Simulation summary

When BaAgSbSe3 (space group P2_1/m, no. 11) is calculated with HISS+SOC, the mean electron mass is 0.28 m_e.

We ran PET-OMat-S (machine-learned potential) on Ca4PdAu2Ag (space group R-3m) and found that its bulk modulus is 47 GPa.

When Sr8SnPbO12 (space group R-3, no. 148) is calculated with DFT (PBEsol), the median energy of the optical transitions is 7.784 eV and the energy of mixing from Sr4SnO6 and Sr4PbO6 in the R-3c structure is 0.507 meV/atom.

We ran HSE06 hybrid DFT on Sr substituting for La in Ca3LaPd4 (space group P4/mmm) (1 in 4) and found that its substitution energy is 0.6 eV.